Computed values

- Ba7Bi(O2)8 (P1): PBE0 net magnetic moment μ 0.00 μB per atom
- HT-TbTiGe: r2SCAN (remark: 4f moments left out) net magnetic moment μ 0.63 μB per atom
- Lu2O2S (P-3m1): r2SCAN+D4 net magnetic moment μ 0.00 μB per atom
- Sc2RuHg (P4/mmm): r2SCAN net magnetic moment μ 0.00 μB per atom
- LiRh2Al (Fm-3m): r2SCAN net magnetic moment μ 0.00 μB per atom
- Ge(TeO3)2 (P2_1/c): r2SCAN+rVV10 net magnetic moment μ 0.00 μB per atom
- CuTeSeCl (P21/c): r2SCAN+rVV10 net magnetic moment μ 0.00 μB per atom
- Th2MgGe2 (P4/mbm): r2SCAN net magnetic moment μ 0.00 μB per atom
- PrCoSi (P4/nmm): r2SCAN (remark: 4f moments left out) net magnetic moment μ 0.00 μB per atom
- Cs2BaCl4 (I-42d): r2SCAN+rVV10 net magnetic moment μ 0.00 μB per atom
- ZnSnBiAs (R3m): r2SCAN+rVV10 net magnetic moment μ 0.00 μB per atom
- SrPdSn3 (I4mm): r2SCAN net magnetic moment μ 0.00 μB per atom
- Pd2Si (P-62m): r2SCAN net magnetic moment μ 0.00 μB per atom
- Ag8Ga8TeSe7S8 (P1): r2SCANh net magnetic moment μ 0.00 μB per atom
- SrAs2 (P21/m): r2SCAN+rVV10 net magnetic moment μ 0.00 μB per atom
- Na2Ti2Si2O9 (Pbcn): r2SCAN+U net magnetic moment μ 0.00 μB per atom
- LiAsO3 (R3c): HSE06 net magnetic moment μ 0.00 μB per atom
- Rh2InAl (P4/mmm): r2SCAN net magnetic moment μ 0.00 μB per atom
- La36Mo5SeO72 (P-1): r2SCAN net magnetic moment μ 0.00 μB per atom
- BiSb24As7S48 (Cm): r2SCAN+D4 net magnetic moment μ 0.00 μB per atom
- Rb2LiScCl6 (Fm-3m): r2SCAN+rVV10 net magnetic moment μ 0.00 μB per atom
- Tl2Sn2S5 (C2/c): r2SCAN+rVV10 net magnetic moment μ 0.00 μB per atom
- Sc4Pt3Zn (R-3m): r2SCAN net magnetic moment μ 0.00 μB per atom
- Ba24NiV7O40 (I-4m2): r2SCAN+U (remark: the magnetic order is undecided) net magnetic moment μ 0.04 μB per atom